Crystal & System & Functional & Remark & Result \\
\hline
HF adsorbed on fluorinated rutile GeO2(110), with 5.6 terminal F and 5.6 bridging F per nm² & coverage 0.93 per nm², intact & r2SCAN+rVV10 & - & q$_{ads}$ (Bader, net) 0.00 e; adsorption-induced change in vacuum level, ΔE$_{vac}$ 0.20 eV \\
EtSH adsorbed on bare CoSi2(111), ending in a Si-Co-Si trilayer & coverage 0.91 per nm², intact & r2SCAN+rVV10 & - & q$_{ads}$ (Bader, net) 0.10 e; adsorbate-induced work-function shift, Δφ -1.00 eV \\
H2 adsorbed on bare α-Al2O3(0001) & coverage 0.73 per nm², intact & r2SCAN+rVV10 & - & q$_{ads}$ (Bader, net) 0.00 e; adsorption-induced change in vacuum level, ΔE$_{vac}$ -0.22 eV \\
SiH2SiH2 adsorbed on Co/Si-terminated CoSi(100) precovered with 12.8 Si per nm² & 1.17 nm² cell & rev-vdW-DF2 & the surface itself rearranges & total net Bader charge summed over the adsorbate atoms 0.05 e; ΔWF on adsorption 0.14 eV; top harmonic vibrational frequency of the adsorbed species 2122 cm^-1 \\
MeSH adsorbed on β-Si3N4(0001) with 6.0 NH2 and 6.0 NH per nm² & intact molecule, surface coverage 0.67 nm^-2 & r2SCAN+rVV10 & - & q$_{ads}$ (Bader, net) -0.01 e; adsorption-induced change in vacuum level, ΔE$_{vac}$ -0.03 eV \\
CO$_2$ on O-capped TiN(111), one full O layer on the next layer's N sites & intact molecule, surface coverage 1.08 nm^-2 & r2SCAN+rVV10 & an idealized termination & q$_{ads}$ (Bader, net) -0.01 e; adsorbate-induced work-function shift, Δφ -0.01 eV \\
Sn(NMe2)4 adsorbed on Si0.5Ge0.5(100)-(2×1), with one Cl on each dimer atom & intact molecule, surface coverage 0.82 nm^-2 & r2SCAN+rVV10 & the gap nearly closes, so it's sensitive to the cell and method; one random arrangement of the alloy & q$_{ads}$ (Bader, net) 0.06 e; adsorption-induced change in vacuum level, ΔE$_{vac}$ -0.22 eV \\
CH$_3$F adsorbed on Cl-terminated Si(100)-(2×1) with one Cl per dimer atom & intact molecule, surface coverage 0.85 nm^-2 & r2SCAN+rVV10 & - & q$_{ads}$ (Bader, net) -0.01 e; adsorption-induced change in vacuum level, ΔE$_{vac}$ -0.01 eV \\
Cl-precovered Ru(0001) (6.9 Cl per nm²) with adsorbed NH$_2$NH & slab cell with a surface area of 1.02 nm² & rev-vdW-DF2 & - & total net Bader charge summed over the adsorbate atoms -0.15 e; ΔWF on adsorption -0.27 eV; top harmonic vibrational frequency of the adsorbed species 3325 cm^-1 \\
Al(N(CH3)2)3Cl adsorbed on Al-terminated θ-CuAl2(001) & - & rev-vdW-DF2 & - & total net Bader charge summed over the adsorbate atoms -1.15 e; adsorption-induced work function change at a coverage of one adsorbate per 1.83 nm² -0.34 eV; top harmonic vibrational frequency of the adsorbed species 3047 cm^-1 \\
CH$_4$ adsorbed on H-terminated Ge(100)-(2×1) with one H per dimer atom & intact molecule, surface coverage 0.78 nm^-2 & r2SCAN+rVV10 & - & q$_{ads}$ (Bader, net) -0.02 e; adsorption-induced change in vacuum level, ΔE$_{vac}$ -0.04 eV \\
SiHF adsorbed on Si-terminated ZrSi2(021) (axes c < a < b) & - & rev-vdW-DF2 & - & total net Bader charge summed over the adsorbate atoms -0.05 e; adsorption-induced work function change at a coverage of one adsorbate per 0.92 nm² 0.06 eV; top harmonic vibrational frequency of the adsorbed species 2100 cm^-1 \\
adsorbed TMA on the clean AlN (10$\bar{1}$0) facet & intact molecule, surface coverage 1.08 nm^-2 & r2SCAN+rVV10 & at best metastable, as a reacted form is lower in r2SCAN+rVV10 & q$_{ads}$ (Bader, net) -0.01 e; adsorption-induced change in vacuum level, ΔE$_{vac}$ 0.18 eV \\
H2 adsorbed on a free monolayer of h-BN & coverage 0.74 per nm², intact & r2SCAN+rVV10 & - & q$_{ads}$ (Bader, net) 0.00 e; adsorption-induced change in vacuum level, ΔE$_{vac}$ 0.00 eV \\
Ni(CH$_3$N(CH$_3$)CH$_2$CHN(CH$_3$)CH$_3$)Cl$_2$/NiAl(110) (Al/Ni-terminated) & - & rev-vdW-DF2 & some starts fell apart, so it may be short-lived & total net Bader charge summed over the adsorbate atoms -2.14 e; adsorption-induced work function change at a coverage of one adsorbate per 1.64 nm² -0.85 eV; top harmonic vibrational frequency of the adsorbed species 3048 cm^-1 \\
adsorbed CH$_2$C(CH)CH$_2$ on Al-terminated RuAl(100) & - & rev-vdW-DF2 & - & total net Bader charge summed over the adsorbate atoms -2.20 e; adsorption-induced work function change at a coverage of one adsorbate per 1.07 nm² 0.33 eV; top harmonic vibrational frequency of the adsorbed species 3055 cm^-1 \\
TaNI4 adsorbed on N-terminated ε-TaN(10-11) & - & rev-vdW-DF2 & - & total net Bader charge summed over the adsorbate atoms -1.40 e; adsorption-induced work function change at a coverage of one adsorbate per 1.12 nm² 0.86 eV; top harmonic vibrational frequency of the adsorbed species 733 cm^-1 \\
C$_2$H$_2$ adsorbed on the hydroxylated anatase TiO$_2$ (001) surface (4.7 terminal OH nm⁻²) & intact molecule, surface coverage 0.78 nm^-2 & r2SCAN+rVV10 & the real surface's reconstruction is left out; some Bader basins are ill defined & q$_{ads}$ (Bader, net) 0.04 e \\
SiBr$_2$CH$_3$(ads) on Si-terminated TiSi$_2$(111), C54 phase & - & rev-vdW-DF2 & - & total net Bader charge summed over the adsorbate atoms -0.42 e; adsorption-induced work function change at a coverage of one adsorbate per 1.36 nm² 0.31 eV; top harmonic vibrational frequency of the adsorbed species 3030 cm^-1 \\
adsorbed SiH$_3$SiH$_2$ on Si-terminated Mo$_3$Si(110) & - & rev-vdW-DF2 & an adsorbate has partly split & total net Bader charge summed over the adsorbate atoms -0.42 e; adsorption-induced work function change at a coverage of one adsorbate per 1.35 nm² -0.13 eV; top harmonic vibrational frequency of the adsorbed species 2136 cm^-1 \\
Al(CH$_3$CH(CH$_3$)O)(C$_2$H$_5$)(ads) on gamma-TiAl(110) (Al-terminated) & - & rev-vdW-DF2 & - & total net Bader charge summed over the adsorbate atoms -0.51 e; adsorption-induced work function change at a coverage of one adsorbate per 1.37 nm² -0.44 eV; top harmonic vibrational frequency of the adsorbed species 3015 cm^-1 \\
Te(SiMe3)2 adsorbed on bare Cu(111) & intact molecule, surface coverage 0.67 nm^-2 & r2SCAN+rVV10 & - & q$_{ads}$ (Bader, net) 0.21 e; adsorbate-induced work-function shift, Δφ -1.39 eV \\
ScCl$_2$ on a ScSi(010) surface terminated by both Sc and Si atoms (indexed with c < a < b) & - & rev-vdW-DF2 & - & total net Bader charge summed over the adsorbate atoms -0.42 e; adsorption-induced work function change at a coverage of one adsorbate per 1.16 nm² 0.54 eV; top harmonic vibrational frequency of the adsorbed species 335 cm^-1 \\
B-precovered Mo(110) (23.2 B per nm²) with adsorbed MoBr & slab cell with a surface area of 1.12 nm² & rev-vdW-DF2 & - & total net Bader charge summed over the adsorbate atoms 0.67 e; ΔWF on adsorption -0.25 eV; top harmonic vibrational frequency of the adsorbed species 356 cm^-1 \\